Calculated properties

crystal, space group, case, theory, result
monoclinic La₂Ni₄Sb₂CN, C2/m, under uniaxial strain of +1.5% in the [010] direction, r2SCAN, d_max from N to its first coordination shell 1.889 Å; mean strain normal to the load axis -0.484 %
monoclinic C₆H₈Cl₂N₂Pd, P2/c, (010) in-plane biaxial strain of +1%, r2SCAN+rVV10, d_max from N to its first coordination shell 1.028 Å
monoclinic C₆H₈N₂O₃, C2/c, external pressure of 3 GPa, r2SCAN+D3(BJ), d_max from N to its first coordination shell 1.338 Å; dilatation ΔV/V -12.24 %
orthorhombic HfZr₂N, Cmc2₁, (010) in-plane biaxial strain of -1.5%, r2SCAN, d_max from N to its first coordination shell 2.328 Å; strain perpendicular to the (010) plane 1.123 %
triclinic C₂H₇N₃O₂, P1̄, external pressure of 4 GPa, HSE06+D3, d_max from N to its first coordination shell 1.440 Å; dilatation ΔV/V -11.38 %
monoclinic C₄H₄N₆S₂, C2/c, external pressure of 2 GPa, r2SCAN+D3(BJ), d_max from N to its first coordination shell 1.363 Å; dilatation ΔV/V -9.960 %
orthorhombic ZrNbVN₃, Imm2, (001) in-plane biaxial strain of -2.4%, PBEsol, d_max from N to its first coordination shell 2.277 Å; strain perpendicular to the (001) plane 2.396 %
monoclinic ScBN₂, C2/m, under uniaxial strain of -2% in the [100] direction, r2SCAN, d_max from N to its first coordination shell 1.565 Å; mean strain normal to the load axis 0.872 %
orthorhombic C₂N₂, Pbca, external pressure of 1 GPa, HSE06+D3, d_max from N to its first coordination shell 1.152 Å; dilatation ΔV/V -10.54 %
monoclinic CH₇N₇O₄, Pc, external pressure of 3 GPa, HSE06+D3, d_max from N to its first coordination shell 1.360 Å; dilatation ΔV/V -11.39 %
orthorhombic Sc₃HfN₄, Cmmm, under uniaxial strain of -2% in the [001] direction, r2SCAN, d_max from N to its first coordination shell 2.292 Å; mean strain normal to the load axis 0.389 %
C2H5N7O4, P21/c, at 1.5 GPa, r2SCAN+D3(BJ), d_max from N to its first coordination shell 1.395 Å; dilatation ΔV/V -5.988 %